compound & symmetry & system & functional & remark & result \\
\hline
Cr-Pt-Al compound CrPt$_{2}$Al & P4/mmm & neutral antisite Cr on the Al sublattice (Cr$_{Al}$), 32-atom host supercell & DFT (PBEsol) & doubtful & electronic DOS in a window of about ±0.4 eV centered on the Fermi energy 0.588 states/eV per atom; spin polarisation near the Fermi level 36.03 %; M$_{tot}$ per cell 25.76 μ_B; largest on-site spin moment 3.133 μ_B \\
nickel copper sulfide Ni$_{3}$Cu$_{3}$S$_{8}$ & R$\bar{3}$m & - & DFT-LDA & - & electronic DOS in a window of about ±0.4 eV centered on the Fermi energy 0.669 states/eV per atom \\